Simulation summary

ZrTiSi2 (Pmn2_1), Hf_Ti, substitution level 1/8
functional: GGA-PBE
lattice constant a: 3.736 Å
lattice constant b: 6.802 Å
lattice constant c: 5.198 Å
mean distance from the doped site to its 7 nearest neighbours: 2.711 Å
change in volume per atom: 0.941 %

Ru2PtNi (P3m1)
functional: GGA-PBEsol
remark: without LO-TO splitting
highest zone-center phonon: 287 cm⁻¹